Al3NiRu in P3m1 by PBEsol+DMFT => maximum long-time d-shell magnetic moment in the paramagnetic phase 0.111 μ_B, largest equal-time local magnetic moment of any d shell 1.368 μ_B, quasiparticle mass enhancement factor m*/mb 1.130
BrIK in Cm by HSE06 (remark: doubtful: it includes the strain energy of another functional's geometry) => formation energy per atom -1.21 eV per atom
InSbSn in Cm by PET-MAD-S 1.6 (machine-learned potential) => bulk modulus 43 GPa
O6Sc2Sr3 in I4/mmm by SG4 (remark: without LO-TO splitting) => ω_max(Γ) 671 1/cm
ClCoHO in P6_3mc, magnetic configuration: parallel by PBEsol => net spin moment 0.75 Bohr magnetons per atom
CoMn in Pm-3m by PBEsol+SOC => net spin moment 1.99 Bohr magnetons per atom
CaGePdSn in R3m, cell parameters taken from CaPdGaGe by r2SCAN => calculated bandgap energy 0.00 eV
BaCl2HgO2Pb in Cm by MACE-MPA-0 (machine-learned potential) => mean atomic volume 24.9 Å3/atom
CsMg2Rb3Sn2 in Pm by PET-OMAD-S (machine-learned potential) => mean atomic volume 42.5 Å3/atom
Ba4O12Ru3Ti in R-3m, at 5 GPa by MS1 (remark: doubtful: the average over energy may be far from the value at the Fermi level itself, and can even change the other way) => mean density of states in a window of roughly ±0.4 eV centred on EF 0.305 states/eV per atom, spin polarization near the Fermi level -42.60 %
Co5Pd2 in C2/m by N12 (remark: doubtful: it includes the strain energy of another functional's geometry) => formation energy per atom 0.08 eV per atom
CRu6Sc2 in Fm-3m by LDA => mean atomic volume 13.4 Å3/atom
Mg4S2I3Br in Cm, on the lattice of Mg4Se2I3Br by r2SCAN+D3(BJ)-ATM (remark: doubtful) => average electron effective mass 0.46 m_0
HfZr3STe7 in P3m1 by r2SCAN+D3(BJ) => mean density of states in a window of roughly ±0.4 eV centred on EF 0.252 states/eV per atom
V3MoC4 in I4/mmm by HISS => calculated bandgap energy 0.00 eV
Cu2Ga2La3 in C2/m by PBEsol => calculated bandgap energy 0.00 eV
MgS6SeZn6 in R3m, (0001) in-plane biaxial strain of +2%, no out-of-plane cell relaxation by PBEsol => average electron effective mass 0.16 m_0
AuBiO2 in P6_3/mmc by MACE-MPA-0 (machine-learned potential) => isotropic shear modulus μ (Hill approximation) 19.20 GPa, Young's modulus (Voigt–Reuss–Hill average) 53.35 GPa, C11 92.71 GPa, C12 54.05 GPa, C13 72.80 GPa, C33 201.0 GPa
AuO6Sb3 in P2/m by PBEsol => average distance from the Sb site to the atoms in its nearest-neighbour shell 2.384 Å
AsB4P3 in I-42m by PBEsol => formation energy per atom -0.33 eV per atom
ordered PbS0.25Te0.75 in P4/mmm, uniaxial strain ε = +1% along [001] by optPBE-vdW => mean atomic volume 34.3 Å3/atom
C2H7N3Se2 in P-1 by TM => calculated bandgap energy 1.29 eV
Ga2Mo3Ru3 in R3m, ε_biax = +3% in the (0001) plane by HSE06 => mean density of states in a window of roughly ±0.2 eV centred on EF 0.142 states/eV per atom, energy relative to the unstrained structure 34.16 meV atom⁻¹, ⟨σ∥⟩ (tension positive) 12.25 GPa
Cd4S3Se4Sn3 in R3m by vdW-DF-cx => calculated bandgap energy 0.00 eV
HfPtNi4 in F-43m by PET-OMat-S (machine-learned potential) => formation energy per atom -0.53 eV per atom
GaHf6N in R-3 by r2SCAN => calculated bandgap energy 0.00 eV
Al2O4Zn spinel, shear strain of +4.5% between the [001] and [110] directions by MGGAC => calculated smallest direct gap 4.797 eV
Br2FeH4O2 in C2/m by PBEsol+SOC => net spin moment 0.44 Bohr magnetons per atom
MnCr2GeS6 in R3, R3 order with 25% unlike pairs by PET-OMat-S (machine-learned potential) => mean atomic volume 17.7 Å3/atom
Ta3WS6 in R3 by TM (remark: doubtful: it includes the strain energy of another functional's geometry) => formation energy per atom -0.83 eV per atom
Al6Fe5Mn in P4/mmm, shear strain of +1.12% between the [110] and [001] directions by LDA => mean density of states in a window of roughly ±0.4 eV centred on EF 1.180 states/eV per atom, spin polarization near the Fermi level -45.93 %, maximum spin magnetic moment on a single atom 1.989 μ_B
Cu3IrTa4 in Pmmm, uniaxial strain ε = +2.25% along [010] by HSE06 => mean atomic volume 15.2 Å3/atom